First-principles data

Compound  Space group  Functional  Result
rubidium iron selenide Rb₃Fe₂Se₄  Pnma  r2SCAN+rVV10 shifted to the HSE06 gap  refractive index in the long-wavelength limit 2.17; ε∞ 4.72; index of refraction at 589 nm 2.38; long-wavelength refractive-index anisotropy 0.239; birefringence Δn at 589 nm 0.413; direct optical absorption onset E_onset at 1 μm⁻¹ 2.52 eV
KTaI3Cl3  R3m  r2SCAN+rVV10 shifted to the HSE06 gap  calculated onset energy in excess of the band gap Eg 0.01 eV; direct optical absorption onset E_onset at 10 μm⁻¹ 2.03 eV; absorption coefficient at 589 nm from direct transitions 12 per μm; theoretical maximum power conversion efficiency of a 0.5 μm thick solar cell from direct absorption 23.5 %